Computed values

[PET-OMAD-S (machine-learned potential)] Sc2InN3 (Immm), +1.2% equibiaxial strain in (001): energy relative to the unstrained structure = 4.224 meV atom⁻¹, mean in-plane stress (negative in compression) = 4.769 GPa
[Stillinger-Weber (force field)] ordered Cd0.5Hg0.5S0.5Se0.5 (R3m), under uniaxial strain of -1% in the [0001] direction: energy relative to the unstrained structure = 0.677 meV atom⁻¹, tension-positive uniaxial stress = -0.820 GPa
[DFT (PBEsol)] hexagonal LiO (P63/mmc), +1.5% biaxial strain in the (0001) plane: energy relative to the unstrained structure = 1.955 meV atom⁻¹, mean in-plane stress (negative in compression) = 3.263 GPa
[Tersoff (force field)] GeSi11 (P-4m2), +3.6% biaxial strain in the (001) plane: energy relative to the unstrained structure = 22.00 meV atom⁻¹, mean in-plane stress (negative in compression) = 4.716 GPa
[DFT (PBE)] CuPt-ordered InGaP2 (R3m), -2.4% biaxial strain in the (10-10) plane: energy relative to the unstrained structure = 12.26 meV atom⁻¹, mean in-plane stress (negative in compression) = -3.493 GPa
[PET-OMAD-S (machine-learned potential)] ordered W0.4Mo0.6 (C2/m), under uniaxial strain of +1% in the [001] direction: energy relative to the unstrained structure = 1.250 meV atom⁻¹, tension-positive uniaxial stress = 2.478 GPa
[MACE-MPA-0 (machine-learned potential)] BiNiO3 (R3c), +0.8% equibiaxial strain in (0001) (remark: doubtful: it relaxed to a cell whose proportions differ from the given one's by over 8%): energy relative to the unstrained structure = 1.324 meV atom⁻¹, mean in-plane stress (negative in compression) = 2.096 GPa
[CHGNet 0.3.0 (machine-learned potential)] H2PbAlO2F3 (P-1), -1.2% biaxial strain in the (001) plane: energy relative to the unstrained structure = 0.869 meV atom⁻¹, mean in-plane stress (negative in compression) = -1.023 GPa
[DFT (PBEsol)] HfGe2SiO8 (Pm), +0.8% biaxial strain in the (001) plane: energy relative to the unstrained structure = 1.441 meV atom⁻¹, mean in-plane stress (negative in compression) = 2.944 GPa
[DFT (PBEsol)] ordered Sn0.75Si0.25O2 (R-3), +0.5% equibiaxial strain in (0001): energy relative to the unstrained structure = 0.706 meV atom⁻¹, mean in-plane stress (negative in compression) = 2.589 GPa
[SevenNet-l3i5+D3(BJ) (machine-learned potential)] Bi3Se4Br (C2/m), under uniaxial strain of +1.6% in the [010] direction: energy relative to the unstrained structure = 1.028 meV atom⁻¹, tension-positive uniaxial stress = 0.727 GPa
[Vashishta (force field)] 14H-SiC, +1% equibiaxial strain in (10-10): energy relative to the unstrained structure = 2.879 meV atom⁻¹, mean in-plane stress (negative in compression) = 4.347 GPa
[EAM (force field)] Nb (Im-3m), +1.5% biaxial (001) strain at constant perpendicular cell length: energy relative to the unstrained structure = 8.493 meV atom⁻¹, mean in-plane stress (negative in compression) = 4.780 GPa
[CHGNet 0.3.0 (machine-learned potential)] ScGaAl2O6 (R3), +1.5% equibiaxial strain in (0001): energy relative to the unstrained structure = 5.059 meV atom⁻¹, mean in-plane stress (negative in compression) = 5.283 GPa
[MACE-MPA-0 (machine-learned potential)] CoAg2Al3 (P3m1), -3% uniaxial strain along [1-100]: energy relative to the unstrained structure = 4.308 meV atom⁻¹, tension-positive uniaxial stress = -2.960 GPa
[MACE-MPA-0 (machine-learned potential)] NiO2 (Fd-3m), -3% equibiaxial strain in (001): energy relative to the unstrained structure = 11.80 meV atom⁻¹, mean in-plane stress (negative in compression) = -5.366 GPa